Os2Mn3Si (space group Immm), non-spin-polarized by r2SCAN meta-GGA → atomic volume 11.9 Å^3/atom
Ta4Mg5O15 (space group P1) by r2SCAN meta-GGA → computed direct gap E_g^dir 4.45 eV